Simulation summary

compound & symmetry & method & result \\
\hline
Nb6CN2 & P-31m & MACE-MPA-0 (machine-learned potential) & shear modulus (Hill average) 74.98 GPa; Young's modulus (Hill average) 204.8 GPa; elastic constant C11 362.2 GPa; elastic constant C12 189.5 GPa; elastic constant C13 208.9 GPa; elastic constant C33 345.7 GPa \\
Na$_{2}$MgGeTe$_{4}$ & I$\bar{4}$2m & PET-OMAD-S (machine-learned potential) & shear modulus (Hill average) 8.46 GPa; Young's modulus (Hill average) 22.51 GPa; elastic constant C11 27.52 GPa; elastic constant C12 19.85 GPa; elastic constant C13 12.90 GPa; elastic constant C33 57.14 GPa \\
WMoPtAl & F-43m & MACE-MPA-0 (machine-learned potential) & shear modulus (Hill average) 41.06 GPa; Young's modulus (Hill average) 117.5 GPa; elastic constant C11 310.1 GPa; elastic constant C12 270.9 GPa; elastic constant C44 67.04 GPa; Poisson's ratio (Hill average) 0.431 \\
MgLaRu$_{2}$Ge$_{2}$ & P4mm & PET-OMat-S (machine-learned potential) & shear modulus (Hill average) 37.39 GPa; Young's modulus (Hill average) 97.96 GPa; elastic constant C11 179.1 GPa; elastic constant C12 60.12 GPa; elastic constant C13 49.78 GPa; elastic constant C33 115.8 GPa \\
Cd$_{2}$Hg$_{2}$ZnS$_{5}$ & R3m & PET-OMat-S (machine-learned potential) & shear modulus (Hill average) 18.33 GPa; Young's modulus (Hill average) 49.35 GPa; elastic constant C11 80.99 GPa; elastic constant C12 39.42 GPa; elastic constant C13 36.85 GPa; elastic constant C33 93.51 GPa \\
TiRuAl$_{2}$ & F$\bar{4}$3m & PET-OMAD-S (machine-learned potential) & shear modulus (Hill average) 44.60 GPa; Young's modulus (Hill average) 122.1 GPa; elastic constant C11 171.6 GPa; elastic constant C12 145.8 GPa; elastic constant C44 95.40 GPa; Poisson's ratio (Hill average) 0.368 \\
Cu$_{2}$HgSiSe$_{4}$ & I$\bar{4}$2m & PET-OMAD-S (machine-learned potential) & shear modulus (Hill average) 22.93 GPa; Young's modulus (Hill average) 61.74 GPa; elastic constant C11 87.83 GPa; elastic constant C12 59.80 GPa; elastic constant C13 57.77 GPa; elastic constant C33 77.60 GPa \\
CsScS$_{2}$ & R$\bar{3}$m & PET-MAD-S 1.6 (machine-learned potential) & shear modulus (Hill average) 28.78 GPa; Young's modulus (Hill average) 72.33 GPa; elastic constant C11 91.44 GPa; elastic constant C12 27.07 GPa; elastic constant C13 25.51 GPa; elastic constant C33 107.9 GPa \\
Ba$_{2}$Ag$_{6}$SnPb & Amm2 & SevenNet-0 (machine-learned potential) & shear modulus (Hill average) 11.25 GPa; Young's modulus (Hill average) 30.89 GPa; highest zone-centre vibration of the computed cell 167.4 cm⁻¹; Poisson's ratio (Hill average) 0.373; longitudinal speed of sound in a polycrystal 2.709 km/s; transverse speed of sound in a polycrystal 1.218 km/s \\
Sr$_{2}$HgGe & Fm$\bar{3}$m & PBEsol & shear modulus (Hill average) 25.50 GPa; Young's modulus (Hill average) 62.51 GPa; elastic constant C11 68.70 GPa; elastic constant C12 22.66 GPa; elastic constant C44 27.30 GPa; Poisson's ratio (Hill average) 0.226 \\
HfZrInAl & P4mm & PET-OMat-S (machine-learned potential) & shear modulus (Hill average) 52.62 GPa; Young's modulus (Hill average) 133.6 GPa; elastic constant C11 173.0 GPa; elastic constant C12 61.19 GPa; elastic constant C13 60.67 GPa; elastic constant C33 158.8 GPa \\
MgHgZn$_{2}$S$_{4}$ & P3m1 & MACE-MPA-0+D3(BJ) (machine-learned potential) & shear modulus (Hill average) 21.73 GPa; Young's modulus (Hill average) 58.79 GPa; elastic constant C11 94.99 GPa; elastic constant C12 54.60 GPa; elastic constant C13 45.41 GPa; elastic constant C33 118.8 GPa \\
VAg$_{3}$ & Pm$\bar{3}$m & SevenNet-l3i5 (machine-learned potential) & shear modulus (Hill average) 33.06 GPa; Young's modulus (Hill average) 88.58 GPa; elastic constant C11 115.8 GPa; elastic constant C12 80.37 GPa; elastic constant C44 50.14 GPa; Poisson's ratio (Hill average) 0.340 \\
Sn$_{2}$PbSi$_{5}$ & Cmm2 & GFN1-xTB (tight binding) & shear modulus (Hill average) 20.99 GPa; Young's modulus (Hill average) 57.18 GPa; Poisson's ratio (Hill average) 0.362; longitudinal speed of sound in a polycrystal 4.531 km/s; transverse speed of sound in a polycrystal 2.105 km/s; elastic Debye temperature 239.4 K \\
GaAl$_{2}$AsSb$_{2}$ & P3m1 & PBEsol & shear modulus (Hill average) 30.28 GPa; Young's modulus (Hill average) 77.15 GPa; elastic constant C11 100.0 GPa; elastic constant C12 40.01 GPa; elastic constant C13 27.70 GPa; elastic constant C33 121.1 GPa \\
SrHgC$_{2}$O$_{6}$ & R$\bar{3}$ & MACE-MPA-0 (machine-learned potential) & shear modulus (Hill average) 11.00 GPa; Young's modulus (Hill average) 31.37 GPa; elastic constant C11 102.9 GPa; elastic constant C12 85.38 GPa; elastic constant C13 55.86 GPa; elastic constant C33 71.83 GPa \\